First-principles data

adsorbed CH2C(O)CHCC on Al-terminated NiAl(100)
functional: rev-vdW-DF2
shortest bond from adsorbate C to surface Al: 1.98 Å
shortest bond from adsorbate O to surface Al: 1.85 Å
longest C-C bond length within the adsorbate: 1.45 Å
longest C-H bond length within the adsorbate: 1.10 Å
C-O bond length within the adsorbate: 1.33 Å